According to transition-state theory on rev-vdW-DF2//r2SCAN+rVV10, tricarbonyl(cycloheptatriene)molybdenum adsorbed on a full inhibitor layer of trimethoxy(propyl)silane (bound by Si(nPr)(OMe)3 → SiC5H13O2* + CH2O* + ½ H2; 2.0 per nm²) on bare Mo(110) (1.54 nm² cell, gas at 10 Pa) (remark: not checked against measurements; it binds more strongly between the inhibitors; with estimated vibrations) has a log10(θ) at adsorption-desorption equilibrium for the intact molecule, 250 °C, reactions ignored of -8.5.
According to binary-encounter-Bethe (BEB) theory on Hartree-Fock orbitals with an ωB97M-V threshold, gaseous GeS2 (name: germanium disulfide) (remark: not checked against measurements) has an electron-impact total ionization cross section (TICS) at 100 eV of 9.51 Å², an electron-impact total ionization cross section (TICS) at 200 eV of 6.97 Å², an electron-impact total ionization cross section (TICS) at 500 eV of 3.84 Å² and an electron-impact total ionization cross section (TICS) at 1000 eV of 2.27 Å².
According to DFT-LDA, antipolar orthorhombic (Pbca) Hf0.5Zr0.5O2 doped with 6.25 cat.% Te (fully relaxed, single Hf15Zr15Te2O64 SQS) (remark: not checked against measurements) has a minimum pseudocubic lattice parameter of 4.985 Å, a middle pseudocubic lattice parameter of 5.036 Å and a pseudocubic long-axis length of 5.207 Å.
At the r2SCAN ΔSCF on r2SCAN+rVV10 geometries level, a surface Co atom (bonded to 9 Co, and to W of the adsorbate; 0.1 Å above the adsorbate-free surface's top heavy atom) beside reacted W(CO)6 (split into C5O5W (on Co) and CO (on Co)) on bare Co(0001) surface (surface concentration Γ = 1.19 nm⁻²) (remark: its lab check passed, but had no case like this; other products may be lower; about the mean of a spin-split line) shows a ΔBE(Co 2p3/2) vs. the substrate peak of -0.11 eV, a Co 2p3/2 BE shift from the substrate line (initial-state part only) of -0.03 eV and a final-state relaxation term in BE(Co 2p3/2) − BE(substrate Co 2p3/2) of -0.08 eV.
According to DFT-LDA, Gd–Sc co-doped polar o-phase ZrO2 (Pca2_1) with Gd on 6.25% and Sc on 6.25% of cation sites, compensated by vacancies on 3.12% of O sites (cell relaxed to zero stress, single Zr28Gd2Sc2O62 SQS, all units switched together through Pbcm, oxygen penetrating the cation planes) (remark: not checked against measurements; a more distorted form of the stress-free polar phase is lower) has a ferroelectric switching barrier of 136.5 meV per formula unit, a total energy change on polarization reversal with the dopant configuration frozen of -4.0 meV per formula unit and a spontaneous polarization Ps (half the switched charge along c) of 71.4 μC/cm2.
According to LAK on r2SCAN geometries, an O atom (bonded to 3 In and 1 Zn at 2.01 to 2.19 Å) in amorphous In-Ga-Zn oxide (In:Ga:Zn = 3:1:2) (defect-free, quenched sample 5) (remark: such values missed their lab check; a learned potential made the glass; the sign means little, as η is near 1) has a ¹⁷O NMR quadrupolar coupling parameter C_Q of 2.19 MHz.
At the harmonic transition-state theory on optB88-vdW//rev-vdW-DF2 level, the reaction CCH2CHC* + O* → CCHCHC* + OH* on Rh(211) (remark: the same calculation in rev-vdW-DF2 missed its lab check on barriers) shows a base-10 logarithm of the per-site forward rate constant in s⁻¹ at 200 °C and unit coverages of 4.4, a base-10 logarithm of the per-site forward rate constant in s⁻¹ at 300 °C and unit coverages of 5.9, a base-10 logarithm of the per-site forward rate constant in s⁻¹ at 400 °C and unit coverages of 7.0 and a lg(k_rev/s⁻¹) at 300 °C, site-normalised, unit coverages of 2.3.
At the HSE06 hybrid DFT level, a defect pair of the hydrogen interstitial and a silicon vacancy in zinc-blende Si0.5Ge0.5 (an ordered alloy, charge 0, spin 1/2, about Cs symmetry, nucleus: Si with 4 Ge at 2.40 to 2.41 Å, 2.4 Å from the atom with the most spin, mean of 2 alike) (remark: the isotropic part lacks core polarization) shows a smallest-magnitude principal value of the ²⁹Si hyperfine tensor of -1.74 MHz, a ²⁹Si A-tensor principal component of second-largest magnitude of -4.00 MHz and a largest-magnitude principal value of the ²⁹Si hyperfine tensor of -15.0 MHz.
At the r2SCAN+rVV10 level, an unsupported (101) nanosheet comprising 5 cationic layers of t-HfO2 (P42/nmc) (Miller indices referred to a 3.6 × 3.6 × 5.2 Å cell, under +1.5% biaxial strain, clean surfaces) (remark: not checked against measurements) shows an energy of the equally strained parent crystal relative to the unstrained bulk monoclinic (P21/c) phase of 138.1 meV per cation.
At the ωB97M-V//ωB97X-D3(BJ) level, gaseous N(OH) (name: hydroxonitrogen) shows a N 2p contribution to the orbital from which the electron is removed in vertical ionisation of 66 %, an O 2p contribution to the orbital from which the electron is removed in vertical ionisation of 34 % and a r_rms of the orbital vacated on vertical ionisation of 1.1 Å.
At the r2SCAN meta-GGA level, a Ga atom (bonded to 6 O; 3.62 Å from the defect) at an O vacancy holding two H (charge +2; as one H on metal and a hydroxyl; the missing O was bonded to 4 Ga; nearest metals Ga at 1.8 Å, Ga at 2.0 Å, Ga at 2.2 Å, Ga at 2.2 Å and Ga at 3.3 Å) in amorphous In-Ga oxide (In:Ga = 1:2) (remark: not checked against measurements; a learned potential made the glass; without the cell's charged background, about 0.2 eV higher per unit of positive charge; with the core hole its sign may differ) shows a Ga 1s XPS binding energy shift (initial-state approximation) referenced to the mean of all Ga sites in the defect-free film of -0.39 eV and a Ga 1s BE shift (initial state only, same atom, defective minus pristine) of 0.02 eV.
According to HSE06-D3(BJ)//r2SCAN+rVV10, the reaction Y(NH3)* + NH3(g) → Y(NH3)2* at a top Y atom (originally bonded to 8 F) on YF3(010) (1.66 nm² cell) (remark: not checked against measurements; a state may be metastable) has a ligand uptake energy (negative = exothermic) of 0.59 eV.